## ZrTi3Sb2P2 in P3m1, neutral Zr antisite on the Sb site (next to 3 Ti and 3 Zr), relative to the pure elements, supercell of 32 atoms
MACE-MPA-0 (machine-learned potential) results
E_form: 2.7 eV

## InSeO3F in P-1
SevenNet-l3i5 (machine-learned potential) results
softest optical mode frequency at q = 0 (negative if unstable): 57.10 cm-1

## TaNiAl2 in P4/mmm, (110) surface, 4.0 Å film
r2SCAN+rVV10 results
remark: doubtful
WF: 4.4 eV

## Mg5Sb in Cmmm, (100)-oriented surface, 8.9 Å slab
PBEsol+D3(BJ) results
computed bandgap: 0.0 eV

## Y2RuNi in P4/mmm, La substitutional on Y, 1/16 substitution
DFT (PBEsol) results
electronic density of states near the Fermi level (within about 0.4 eV): 0.474 states/eV per atom

## NbWMoS6 in P3m1, Ta substituting for Nb, 1 in 4
rVV10 results
remark: doubtful: the cells may differ in a second way, such as a distortion that only some of them made, so their differences needn't come from the stated change
substitution energy: 0.0 eV

## Mn5Si in P-62m
r2SCAN meta-GGA results
c33: 540.3 GPa
c44: 76.40 GPa
Poisson's ratio νH in the Hill approximation: 0.356
aggregate compressional wave velocity VP: 7.270 km s⁻¹
S-wave velocity of the polycrystalline material: 3.433 km s⁻¹
θD from elastic constants: 524.2 K

## Al3VO6 in Cm
DFT (PBEsol) results
formation energy per atom: -2.9 eV per atom

## Pb3Se2Te in P-3m1, (10-10)-oriented surface, 11.4 Å slab
HSE06 hybrid DFT results
E_vac − E_VBM: 5.2 eV

## MgTiIrGa in F-43m, Nb substitutional on Ti, 1/16 substitution
r2SCAN+rVV10 results
substitution energy: 1.6 eV

## Fr2RbSb in P63/mmc
r2SCAN meta-GGA results
unit-cell edge length a: 6.472 angstrom
length of lattice vector c: 12.27 angstrom

## FePdNi in I4mm
DFT (PBEsol) results
bulk modulus B: 206 GPa

## ScIrBi in F-43m
DFT (PBEsol) results
remark: without LO-TO splitting
highest Γ-point phonon frequency: 206 cm-1

## Ti8Ni2CuAg in I4/mmm
r2SCAN+rVV10 results
formation energy per atom: -0.2 eV per atom

## Rb2NaCrCl6 in Fm-3m, Zn substituting for Cr, 1 in 4
vdW-DF-cx results
total spin magnetic moment of the cell: 8 μB
maximum local spin moment: 2.653 μB

## MgHfPt2Sb2 in Fdd2, neutral Hf antisite on the Pt site, relative to the pure elements, supercell of 24 atoms
optB86b-vdW results
remark: doubtful: it includes the strain energy of another functional's geometry
E_form: 4.4 eV